DFT-PBEsol run on F6 Hf1 Zn1 [R-3, #148] (remark: doubtful: two programs disagree under PBEsol) finished: lowest optical phonon frequency at Γ (imaginary shown as negative) = 27.35 cm-1
r²SCAN+SOC run on Hf2 Mo2 V1 [R-3m, #166] finished: formation energy from the elements = 0.07 eV atom⁻¹